Simulation summary

In the lab, AgSbS2 (phase not stated) shows a band gap of 1.72 eV. When silver antimony sulfide (space group P21/m) is calculated with HSE, the computed band gap is 1.43 eV.
We ran HSE on Pb2VOF6 (space group C2/c) and found that its computed band gap is 3.96 eV.
We ran HSE on Hf5ZrN6 (space group C2/m) and found that its computed band gap is 0.00 eV.
When SrCa2YSe4 (space group P2/m) is calculated with r2SCAN+rVV10, the computed band gap is 0.00 eV.
We ran r2SCAN+rVV10 on C10H10AuClN2S2 (space group C2/c) and found that its computed band gap is 2.39 eV.
When Ru2Ge3 (Pbcn) is measured, the band gap is 0.52 eV (low-temperature, thermal gap). When orthorhombic Ru2Ge3 is calculated with HSE, the computed band gap is 0.87 eV.
We ran r²SCAN on Ca2Mg3Sn4 (space group Cmce) and found that its computed band gap is 0.00 eV.
We ran r2SCAN+U on TlMn(PO4)2 (space group R-3) and found that its computed band gap is 0.00 eV.
We ran HSE on RbLiGe (space group C2/m) and found that its computed band gap is 0.00 eV.
We ran HSE on CsCoPdF6 (space group Imma) and found that its computed band gap is 1.94 eV.
We ran HSE on SrMnF4 (space group I4/mcm) and found that its computed band gap is 5.08 eV.
We ran r²SCAN on MnFeCo6 (space group Amm2) and found that its computed band gap is 0.00 eV.
When KNaPaBr6 (space group P-31c) is calculated with HSE, the computed band gap is 3.40 eV.
When Li3SmY2S6 (space group C2/m) is calculated with HSE (remark: 4f levels left out), the computed band gap is 2.83 eV.
When CuTcO4Br (space group P-1) is calculated with HSE, the computed band gap is 1.92 eV.
When Cs3PO4 (space group Pnma) is calculated with HSE, the computed band gap is 5.19 eV.